DFT results

formula, system, method, remark, quadrupole coupling C_Q of ¹⁷O [MHz]
amorphous InGaZnO₄, "O atom (bonded to 1 In, 1 Ga and 1 Zn; 3.99 Å from the defect) at interstitial H (charge +1; as a hydroxyl; nearest metals Zn at 2.3 Å, Zn at 2.5 Å, In at 2.5 Å, In at 2.6 Å and In at 2.8 Å)", HSE06 on r2SCAN geometries, such values missed their lab check; a learned potential made the glass, 4.65